Crystal	Space group	System	Method	Fluorine adsorption energy in the random phase approximation [eV]
monoclinic Sn$_{4}$Zr$_{3}$Sb$_{2}$(001)	C2	sites: 1	RPA, on RPBE's structures	-1.74
tetragonal GaHf$_{2}$Sb$_{3}$(001)	P$\bar{4}$m2	sites: 1	RPA, on RPBE's structures	-0.55
tetragonal NbTa$_{2}$B$_{2}$(001)	P4/mbm	sites: 1	RPA, on RPBE's structures	-2.31
monoclinic Ta$_{5}$HfC$_{6}$(111)	C2/m	sites: 1	RPA, on RPBE's structures	-2.31
B19 IrW(001)	-	sites: 1	RPA, on RPBE's structures	-0.27
rock-salt ZrN(100)	Fm$\bar{3}$m	sites: 1	RPA, on RPBE's structures	-2.15
orthorhombic Ta$_{3}$SiC(001)	Cmcm	sites: 1	RPA, on RPBE's structures	-1.94